Calculated properties

## gaseous YPhCl2, name: dichloro(phenyl)yttrium
binary-encounter-Bethe (BEB) theory on G0W0 levels//ωB97X-D3(BJ) results
remark: not checked against measurements
peak total electron-impact ionization cross section: 25.3 Å²
electron energy at the peak of the ionization cross section: 69 eV

## reaction RuCp2* → Ru(Cp)* + (Cp)* on Ru(10-15)
harmonic transition-state theory on RPBE//rev-vdW-DF2 results
remark: an adsorbate's ring lies on the surface, and has nearly left its metal; DFT didn't follow the whole path
log10 of the backward rate constant in s⁻¹ (300 °C, per site at unit coverages): -6.2

## boron nitride in F-43m, Si–Mg defect pair (Si_B–Mg_B), charge +1, spin 1/2, about Cs symmetry, nucleus: N with 4 B at 1.56 to 1.57 Å, 2.31 Å from the atom with the most spin, mean of 2 alike
HSE06 results
isotropic ¹⁴N hyperfine coupling a: 5.85 MHz
axial ¹⁴N hyperfine coupling b (A∥ = a + 2b): 4.95 MHz
quadrupole coupling eQVzz/h of ¹⁴N: 0.62 MHz
field-gradient asymmetry η: 0.05
net spin on the atom (in its Voronoi cell): 0.076 electrons
net s spin on the atom (in its PAW sphere): 0.003 electrons

## transition state 3 for aqueous-phase rupture of the Si–N bond by HF2⁻ in a SiF3-N(SiH3)2 cluster representing silicon nitride, 2 further explicit waters, etchant at 1 mol/L, associative path; at this point: 2 H transfers
ωB97M-V/SMD//B3LYP-D4 results
Si-N Wiberg bond order (bond to the leaving group): 0.56
intrinsic atomic orbital charge on the central Si: 1.95 e
intrinsic atomic orbital charge on the leaving N: -1.33 e